Calculated properties

amorphous InGaZnO4, O atom (bonded to 3 In; 1.81 Å from the defect) at interstitial H (charge +1; as a hydroxyl; nearest metals Ga at 2.4 Å, In at 2.5 Å, In at 2.7 Å, In at 2.9 Å and In at 3.0 Å) by LAK on r²SCAN geometries (remark: such values missed their lab check; a learned potential made the glass) => ¹⁷O NMR quadrupolar coupling parameter C_Q 3.50 MHz
non-crystalline In–Ga–Zn oxide with [In]:[Ga]:[Zn] = 10:1:1, O atom (bonded to 3 In and 1 Zn at 2.03 to 2.17 Å), defect-free, quenched sample 3 by LAK on r²SCAN geometries (remark: such values missed their lab check; a learned potential made the glass) => ¹⁷O NMR quadrupolar coupling parameter C_Q 2.69 MHz
amorphous In-Ga-Zn oxide (In:Ga:Zn = 5:1:6), O atom (bonded to 2 In and 1 Zn at 1.92 to 2.14 Å), defect-free, quenched sample 4 by r2SCAN (remark: such values missed their lab check; a learned potential made the glass) => ¹⁷O NMR quadrupolar coupling parameter C_Q 4.64 MHz, quadrupole asymmetry parameter η 0.18
amorphous Ga-Zn oxide (Ga:Zn = 5:1), O atom (bonded to 3 Ga; 3.02 Å from the defect) at an O vacancy (charge 0; the missing O was bonded to 2 Ga and 2 Zn; nearest metals Zn at 1.6 Å, Ga at 1.6 Å, Zn at 2.2 Å, Ga at 2.3 Å and Ga at 3.2 Å) by LAK on r²SCAN geometries (remark: such values missed their lab check; a learned potential made the glass) => ¹⁷O NMR quadrupolar coupling parameter C_Q 5.57 MHz
amorphous Ga2O3, O atom (bonded to 3 Ga; 3.10 Å from the defect) at an O vacancy (charge +2; the missing O was bonded to 4 Ga; nearest metals Ga at 1.9 Å, Ga at 2.1 Å, Ga at 2.4 Å, Ga at 2.6 Å and Ga at 3.1 Å) by LAK on r²SCAN geometries (remark: such values missed their lab check; a learned potential made the glass) => ¹⁷O NMR quadrupolar coupling parameter C_Q 4.99 MHz
amorphous In-Ga-O with In:Ga = 1:2, O atom (bonded to 3 In and 1 Ga at 2.11 to 2.31 Å), defect-free, quenched sample 2 by HSE06 on r²SCAN geometries (remark: such values missed their lab check; a learned potential made the glass) => ¹⁷O NMR quadrupolar coupling parameter C_Q -2.37 MHz
non-crystalline In–Ga–Zn oxide with [In]:[Ga]:[Zn] = 4:2:3, O atom (bonded to 2 In and 2 Zn; 2.53 Å from the defect) at an O vacancy holding one H (charge -1; as H on metal; the missing O was bonded to 3 In; nearest metals In at 1.4 Å, In at 2.1 Å, In at 2.3 Å, Zn at 2.9 Å and Zn at 3.3 Å) by r2SCAN (remark: such values missed their lab check; a learned potential made the glass; it may ionize in a larger cell; metals trap two of the electrons, and in HSE06 such forms are almost never as stable as charge +1) => ¹⁷O NMR quadrupolar coupling parameter C_Q 2.51 MHz, quadrupole asymmetry parameter η 0.32
amorphous Ga-Zn-O with Ga:Zn = 1:5, O atom (bonded to 1 Ga and 3 Zn at 1.87 to 2.06 Å) (the lower in coupling of 2 such), defect-free, quenched sample 1 by r2SCAN (remark: such values missed their lab check; a learned potential made the glass) => ¹⁷O NMR quadrupolar coupling parameter C_Q -2.02 MHz, quadrupole asymmetry parameter η 0.75
non-crystalline In–Ga–Zn oxide with [In]:[Ga]:[Zn] = 2:1:3, O atom (bonded to 1 In and 3 Zn at 1.99 to 2.05 Å), defect-free, quenched sample 2 by LAK on r²SCAN geometries (remark: such values missed their lab check; a learned potential made the glass) => ¹⁷O NMR quadrupolar coupling parameter C_Q -1.71 MHz
amorphous In-Ga-Zn oxide (In:Ga:Zn = 3:2:1), O atom (bonded to 2 Ga at 1.81 to 1.83 Å), defect-free, quenched sample 1 by r2SCAN (remark: such values missed their lab check; a learned potential made the glass) => ¹⁷O NMR quadrupolar coupling parameter C_Q 4.89 MHz, quadrupole asymmetry parameter η 0.35
non-crystalline In–Ga–Zn oxide with [In]:[Ga]:[Zn] = 3:1:1, O atom (bonded to 3 In and 1 Ga; 2.35 Å from the defect) at an O vacancy (charge +2; the missing O was bonded to 2 In, 1 Ga and 1 Zn; nearest metals Zn at 2.1 Å, In at 2.4 Å, Ga at 2.5 Å, In at 2.7 Å and Zn at 3.3 Å) by LAK on r²SCAN geometries (remark: such values missed their lab check; a learned potential made the glass; includes a lasting rearrangement of the glass) => ¹⁷O NMR quadrupolar coupling parameter C_Q -3.05 MHz
amorphous In-Zn oxide (In:Zn = 1:5), O atom (bonded to 3 Zn; to 4 Zn without the defect; 2.55 Å from the defect) at an O vacancy holding one H (charge +1; as H on metal; the missing O was bonded to 1 In and 4 Zn; nearest metals Zn at 1.8 Å, Zn at 2.2 Å, In at 2.2 Å, Zn at 2.6 Å and Zn at 2.7 Å) by HSE06 on r²SCAN geometries (remark: such values missed their lab check; a learned potential made the glass) => ¹⁷O NMR quadrupolar coupling parameter C_Q 3.35 MHz
non-crystalline In–Ga–Zn oxide with [In]:[Ga]:[Zn] = 1:3:6, O atom (bonded to 1 In and 3 Zn at 1.94 to 2.13 Å), defect-free, quenched sample 3 by LAK on r²SCAN geometries (remark: such values missed their lab check; a learned potential made the glass) => ¹⁷O NMR quadrupolar coupling parameter C_Q -3.09 MHz
non-crystalline In–Ga–Zn oxide with [In]:[Ga]:[Zn] = 1:1:2, O atom (bonded to 1 Ga and 3 Zn; 2.60 Å from the defect) at interstitial H (charge -1; as H on metal; nearest metals Ga at 1.6 Å, Zn at 1.9 Å, Zn at 2.3 Å, In at 3.0 Å and Zn at 3.2 Å) by HSE06 on r²SCAN geometries (remark: such values missed their lab check; a learned potential made the glass; usually not the lowest form at this charge; includes a lasting rearrangement of the glass) => ¹⁷O NMR quadrupolar coupling parameter C_Q -1.55 MHz
amorphous In-Ga-Zn oxide (In:Ga:Zn = 3:1:2), O atom (bonded to 1 In, 1 Ga and 2 Zn at 1.84 to 2.26 Å), defect-free, quenched sample 6 by LAK on r²SCAN geometries (remark: such values missed their lab check; a learned potential made the glass; the sign means little, as η is near 1) => ¹⁷O NMR quadrupolar coupling parameter C_Q -3.79 MHz
amorphous In-Ga-O with In:Ga = 3:1, O atom (bonded to 3 In and 1 Ga; 2.95 Å from the defect) at interstitial H (charge -1; as a hydroxyl; nearest metals In at 2.6 Å, Ga at 2.6 Å, In at 2.8 Å, In at 2.8 Å and In at 3.1 Å) by LAK on r²SCAN geometries (remark: such values missed their lab check; a learned potential made the glass; it may ionize in a larger cell; metals trap two of the electrons, and in HSE06 such forms are almost never as stable as charge +1; includes a lasting rearrangement of the glass) => ¹⁷O NMR quadrupolar coupling parameter C_Q 1.10 MHz
amorphous In2O3, O atom (bonded to 3 In; 3.35 Å from the defect) at an O vacancy holding one H (charge +1; as H on metal; the missing O was bonded to 4 In; nearest metals In at 2.2 Å, In at 2.2 Å, In at 2.4 Å, In at 2.6 Å and In at 3.6 Å) by HSE06 on r²SCAN geometries (remark: such values missed their lab check; a learned potential made the glass; includes a lasting rearrangement of the glass) => ¹⁷O NMR quadrupolar coupling parameter C_Q 4.04 MHz
non-crystalline In–Ga–Zn oxide with [In]:[Ga]:[Zn] = 1:1:4, O atom (bonded to 1 Ga and 3 Zn at 1.87 to 2.09 Å), defect-free, quenched sample 3 by HSE06 on r²SCAN geometries (remark: such values missed their lab check; a learned potential made the glass) => ¹⁷O NMR quadrupolar coupling parameter C_Q 1.93 MHz
amorphous In-Zn oxide (In:Zn = 1:1), O atom (bonded to 2 In and 2 Zn at 1.95 to 2.19 Å), defect-free, quenched sample 4 by r²SCAN with semicore states (remark: such values missed their lab check; a learned potential made the glass) => ¹⁷O NMR quadrupolar coupling parameter C_Q -2.75 MHz
amorphous Ga-Zn-O with Ga:Zn = 1:2, O atom (bonded to 1 Ga and 3 Zn; 3.97 Å from the defect) at an O vacancy (charge +2; the missing O was bonded to 4 Zn; nearest metals Zn at 2.2 Å, Zn at 2.6 Å, Zn at 3.0 Å, Ga at 3.1 Å and Zn at 3.2 Å) by HSE06 on r²SCAN geometries (remark: such values missed their lab check; a learned potential made the glass) => ¹⁷O NMR quadrupolar coupling parameter C_Q -2.22 MHz
amorphous In-Ga-Zn oxide (In:Ga:Zn = 1:3:2), O atom (bonded to 2 Ga and 1 Zn at 1.84 to 2.01 Å) (the higher in coupling of 2 such), defect-free, quenched sample 2 by r2SCAN (remark: such values missed their lab check; a learned potential made the glass) => ¹⁷O NMR quadrupolar coupling parameter C_Q 5.03 MHz, quadrupole asymmetry parameter η 0.49
amorphous In-Ga-Zn oxide (In:Ga:Zn = 2:1:2), O atom (bonded to 2 In, 1 Ga and 1 Zn; 2.36 Å from the defect) at interstitial H (charge -1; as a hydroxyl; nearest metals Zn at 2.5 Å, In at 2.6 Å, Ga at 2.6 Å, Zn at 2.6 Å and Zn at 2.7 Å) by LAK on r²SCAN geometries (remark: such values missed their lab check; a learned potential made the glass; it may ionize in a larger cell; metals trap two of the electrons, and in HSE06 such forms are almost never as stable as charge +1) => ¹⁷O NMR quadrupolar coupling parameter C_Q 2.62 MHz
amorphous In-Ga-O with In:Ga = 2:1, O atom (bonded to 2 In and 2 Ga at 1.86 to 2.49 Å), defect-free, quenched sample 1 by LAK on r²SCAN geometries (remark: such values missed their lab check; a learned potential made the glass; the sign means little, as η is near 1) => ¹⁷O NMR quadrupolar coupling parameter C_Q -3.75 MHz
amorphous Ga-Zn-O with Ga:Zn = 2:1, O atom (bonded to 2 Ga; 2.91 Å from the defect) at an O vacancy holding one H (charge -1; as H on metal; the missing O was bonded to 3 Ga; nearest metals Ga at 1.8 Å, Ga at 2.4 Å, Ga at 2.5 Å, Ga at 2.6 Å and Zn at 3.0 Å) by r2SCAN (remark: such values missed their lab check; a learned potential made the glass; metals trap two of the electrons, and in HSE06 such forms are almost never as stable as charge +1) => ¹⁷O NMR quadrupolar coupling parameter C_Q -5.18 MHz, quadrupole asymmetry parameter η 0.84
non-crystalline In–Ga–Zn oxide with [In]:[Ga]:[Zn] = 2:1:1, O atom (bonded to 2 In and 1 Ga; 2.36 Å from the defect) at interstitial H (charge +1; as a hydroxyl; nearest metals Zn at 2.4 Å, Ga at 2.5 Å, In at 2.7 Å, Zn at 2.8 Å and Ga at 3.1 Å) by HSE06 on r²SCAN geometries (remark: such values missed their lab check; a learned potential made the glass) => ¹⁷O NMR quadrupolar coupling parameter C_Q 5.62 MHz
non-crystalline In–Ga–Zn oxide with [In]:[Ga]:[Zn] = 2:2:1, O atom (bonded to 1 In, 1 Ga and 1 Zn; 2.97 Å from the defect) at interstitial H (charge -1; as H on metal; nearest metals Zn at 1.6 Å, In at 1.9 Å, In at 3.0 Å, Zn at 3.3 Å and Zn at 3.3 Å) by LAK on r²SCAN geometries (remark: such values missed their lab check; a learned potential made the glass; usually not the lowest form at this charge; includes a lasting rearrangement of the glass) => ¹⁷O NMR quadrupolar coupling parameter C_Q 3.65 MHz
non-crystalline In–Ga–Zn oxide with [In]:[Ga]:[Zn] = 2:3:1, O atom (bonded to 1 In and 2 Ga; 2.55 Å from the defect) at interstitial H (charge +1; as a hydroxyl; nearest metals Ga at 2.6 Å, In at 2.6 Å, Ga at 2.7 Å, In at 2.8 Å and In at 3.0 Å) by r2SCAN (remark: such values missed their lab check; a learned potential made the glass) => ¹⁷O NMR quadrupolar coupling parameter C_Q 4.44 MHz, quadrupole asymmetry parameter η 0.70
amorphous In-Ga-Zn oxide (In:Ga:Zn = 4:1:1), O atom (bonded to 2 In and 1 Ga at 1.99 to 2.12 Å), defect-free, quenched sample 1 by HSE06 on r²SCAN geometries (remark: such values missed their lab check; a learned potential made the glass) => ¹⁷O NMR quadrupolar coupling parameter C_Q 4.09 MHz
non-crystalline In–Ga–Zn oxide with [In]:[Ga]:[Zn] = 5:1:3, O atom (bonded to 3 In and 1 Zn; 3.05 Å from the defect) at an O vacancy holding two H (charge +2; as one H on metal and a hydroxyl; the missing O was bonded to 3 In and 1 Zn; nearest metals In at 2.0 Å, In at 2.5 Å, In at 2.6 Å, Zn at 2.6 Å and In at 3.6 Å) by LAK on r²SCAN geometries (remark: such values missed their lab check; a learned potential made the glass) => ¹⁷O NMR quadrupolar coupling parameter C_Q -2.23 MHz
amorphous In-Zn-O with In:Zn = 5:1, O atom (bonded to 3 In; 2.86 Å from the defect) at an O vacancy holding two H (charge 0; as two H on metals; the missing O was bonded to 3 In; nearest metals In at 2.0 Å, In at 2.1 Å, In at 2.3 Å, In at 2.8 Å and In at 3.3 Å) by HSE06 on r²SCAN geometries (remark: such values missed their lab check; a learned potential made the glass) => ¹⁷O NMR quadrupolar coupling parameter C_Q 5.94 MHz
non-crystalline In–Ga–Zn oxide with [In]:[Ga]:[Zn] = 1:2:1, O atom (neighbours Ga at 1.83 Å (which has 5 O), Ga at 1.88 Å (4 O), In at 2.14 Å (6 O); 2.69 Å from the defect) at interstitial H (charge -1; as H on metal; nearest metals Zn at 1.7 Å, Ga at 1.9 Å, Zn at 2.6 Å, Ga at 2.9 Å and In at 3.0 Å) by LAK on r²SCAN geometries (remark: such values missed their lab check; a learned potential made the glass; usually not the lowest form at this charge; includes a lasting rearrangement of the glass) => ¹⁷O NMR quadrupolar coupling parameter C_Q 3.23 MHz, quadrupole asymmetry parameter η 0.83